First-principles data

Crystal & Symmetry & Case & Method & Result & experiment \\
\hline
AlInO$_3$ & R3c & - & DFT-r2SCAN & volumetric mass density 6.20 g cm⁻³; energy above the convex hull of competing phases 60 meV atom⁻¹; E$_{coh}$ per atom 5.42 eV per atom & - \\
Cs$_{11}$Sb$_3$O$_{14}$ & P1 & no spin & DFT-r2SCAN & volumetric mass density 4.45 g cm⁻³; E$_{coh}$ per atom 3.56 eV per atom & - \\
RuBa$_3$O$_5$ & P4/mmm & - & DFT-r2SCAN & volumetric mass density 6.57 g cm⁻³; energy above the convex hull of competing phases 0 meV atom⁻¹; E$_{coh}$ per atom 5.36 eV per atom; N(E$_F$) 0.18 per eV per atom & - \\
SnCaSe$_2$ & I4$_1$/amd & - & r²SCAN+rVV10 & volumetric mass density 4.95 g cm⁻³; E$_{coh}$ per atom 4.14 eV per atom & - \\
paracelsian-type Ga$_2$SrSi$_2$O$_8$ & - & - & DFT-r2SCAN & volumetric mass density 3.79 g cm⁻³; energy above the convex hull of competing phases -26 meV atom⁻¹; E$_{coh}$ per atom 5.82 eV per atom & - \\
Al$_2$KCsSi$_2$ & P4mm & - & DFT-r2SCAN & volumetric mass density 2.76 g cm⁻³; energy above the convex hull of competing phases 8 meV atom⁻¹; E$_{coh}$ per atom 3.14 eV per atom; N(E$_F$) 0.16 per eV per atom & - \\
Al$_2$MnNiO$_6$ & P$\bar{1}$ & - & r²SCAN+U & volumetric mass density 4.88 g cm⁻³ & - \\
Zn$_2$MgO$_3$ & P6$_1$ & - & DFT-r2SCAN & volumetric mass density 4.75 g cm⁻³; energy above the convex hull of competing phases 34 meV atom⁻¹; E$_{coh}$ per atom 4.23 eV per atom & - \\
anglesite (PbSO$_4$) & Pnma & - & DFT-r2SCAN & volumetric mass density 6.30 g cm⁻³; energy above the convex hull of competing phases -141 meV atom⁻¹; E$_{coh}$ per atom 4.44 eV per atom & density = 6.2 g/cm³ (298 K), cohesive energy = 2390.4 kJ/mol (standard enthalpy of atomisation at 298 K) \\
Al$_2$Ir & I4/mmm & - & DFT-r2SCAN & volumetric mass density 9.63 g cm⁻³; energy above the convex hull of competing phases 121 meV atom⁻¹; E$_{coh}$ per atom 5.53 eV per atom; N(E$_F$) 0.29 per eV per atom & - \\
BaHf3Sb4 & Fmmm & - & r²SCAN+rVV10 & volumetric mass density 8.90 g cm⁻³; energy above the convex hull of competing phases 24 meV atom⁻¹; E$_{coh}$ per atom 4.95 eV per atom; N(E$_F$) 0.29 per eV per atom & - \\
TiP2O7 & P21/c & - & r²SCAN+rVV10 & volumetric mass density 2.98 g cm⁻³; energy above the convex hull of competing phases -74 meV atom⁻¹; E$_{coh}$ per atom 5.90 eV per atom & TiP2O7 (cubic, Pa-3): density = 3.106 g/cm³ (x-ray data) \\
GaBeAgO$_3$ & R3m & - & DFT-r2SCAN & volumetric mass density 6.36 g cm⁻³; energy above the convex hull of competing phases 47 meV atom⁻¹; E$_{coh}$ per atom 4.87 eV per atom & - \\
Hf3Pd4As4 & Pm & - & DFT-r2SCAN & volumetric mass density 10.61 g cm⁻³; energy above the convex hull of competing phases -14 meV atom⁻¹; E$_{coh}$ per atom 5.12 eV per atom; N(E$_F$) 0.08 per eV per atom & - \\
GaLuSrSiO$_6$ & P2$_1$/c & - & DFT-r2SCAN & volumetric mass density 5.73 g cm⁻³; energy above the convex hull of competing phases 12 meV atom⁻¹; E$_{coh}$ per atom 6.20 eV per atom & - \\
TlVO3 & P21/m & - & r²SCAN+rVV10 & volumetric mass density 6.44 g cm⁻³; energy above the convex hull of competing phases 13 meV atom⁻¹; E$_{coh}$ per atom 5.28 eV per atom & TlVO3 (Pbcm): density = 6.09 g/cm³ (290 K) \\
NiPt & Pm & - & DFT-r2SCAN & volumetric mass density 15.84 g cm⁻³; energy above the convex hull of competing phases 51 meV atom⁻¹; E$_{coh}$ per atom 5.25 eV per atom; N(E$_F$) 0.75 per eV per atom & - \\
ScNi3 & P63/mmc & - & DFT-r2SCAN & volumetric mass density 7.31 g cm⁻³; energy above the convex hull of competing phases 51 meV atom⁻¹; E$_{coh}$ per atom 4.85 eV per atom; N(E$_F$) 0.80 per eV per atom & - \\
AlLiC & F$\bar{4}$3m & - & DFT-r2SCAN & volumetric mass density 2.61 g cm⁻³; energy above the convex hull of competing phases 30 meV atom⁻¹; E$_{coh}$ per atom 4.47 eV per atom & - \\
PtIrCsSiAs & Imm2 & - & DFT-PBEsol & volumetric mass density 8.88 g cm⁻³; energy above the convex hull of competing phases 131 meV atom⁻¹; N(E$_F$) 0.27 per eV per atom & - \\
columbite-type V$_2$NiO$_6$ & Pbcn & - & r²SCAN+U & volumetric mass density 4.81 g cm⁻³; energy above the convex hull of competing phases 7 meV atom⁻¹ & - \\
K3Ba2TaO6 & C2/m & - & r²SCAN+rVV10 & volumetric mass density 5.24 g cm⁻³; energy above the convex hull of competing phases 6 meV atom⁻¹; E$_{coh}$ per atom 5.32 eV per atom & - \\
ThCu$_2$Ba$_2$S$_5$ & C2/m & - & DFT-r2SCAN & volumetric mass density 5.49 g cm⁻³; energy above the convex hull of competing phases -45 meV atom⁻¹; E$_{coh}$ per atom 5.06 eV per atom & - \\
K$_3$Yb$_2$P$_3$O$_{12}$ & Ia$\bar{3}$d & - & DFT-r2SCAN & volumetric mass density 4.68 g cm⁻³; energy above the convex hull of competing phases 64 meV atom⁻¹; E$_{coh}$ per atom 5.32 eV per atom & - \\